DFT results

1. intermetallic Sc4Ir3 in R-3m, rhombohedral, -0.5% [11-20] uniaxial strain: PBEsol calculated Eg 0.00 eV
2. C8H6N2O2Se4 in P-1, triclinic, under 1.5 GPa: BEEF-vdW harmonic average of the effective mass of holes over crystal directions 0.318 m₀
3. Pd5Ge (palladium germanide) in Cmme, orthorhombic: r2SCAN N(E) within ~0.4 eV of EF 0.740 states/eV per atom
4. Cs4CuAuAs2 (cesium copper gold arsenide) in C2/m, monoclinic: r2SCAN harmonic average of the effective mass of holes over crystal directions 1.060 m₀
5. Ba2 Pd3 Si1 Zn4 in C222, orthorhombic: r2SCAN volume per atom 20.8 A^3/atom
6. YCdAsO in P4/nmm: r2SCAN volume per atom 19.0 A^3/atom
7. Mg2CdZn2Se5 in I-4m2, +3.6% uniaxial strain along [100]: PBEsol volume per atom 25.3 A^3/atom
8. intermetallic YZnSn in P6_3/mmc, hexagonal, +1% (0001) biaxial strain: r2SCAN (remark: doubtful: the k-mesh, or the interpolation on it, may be too coarse) lattice constant c 7.431 Å, shortest Y–neighbor distance in the first coordination shell 3.240 Å, longest Y bond length in the first coordination shell 3.240 Å, strain perpendicular to the (0001) plane -1.309 %